Simulation summary

| Compound | Symmetry | Case | Theory | Result |
|---|---|---|---|---|
| orthorhombic Pb4 S3 Se1 | No. 65 | -1.5% biaxial strain in the (001) plane | LDA | energy relative to the unstrained cell 3.890 meV/atom; mean in-plane stress, positive in tension -1.752 GPa |
| hexagonal titanium chromium aluminum nitride Ti4CrAlN2 | No. 187 | -0.5% uniaxial strain along [0001] | MACE-MPA-0 (machine-learned potential) | volume 12.8 Å³/atom |